Computed values

## lone Na ad-atom directly on InP(110), with no layer in between
r2SCAN+rVV10 results
remark: this method missed its lab check on metal adatoms
adsorption energy from the free atom (negative if bound): -1.772 eV

## a single In adatom on bare wurtzite ZnO(10-10)
HSE06+D3(BJ)//r2SCAN+rVV10 results
remark: the same calculation in r2SCAN+rVV10 missed its lab check on metal adatoms; the program warned about an electronic state
adsorption energy from the free atom (negative if bound): -2.031 eV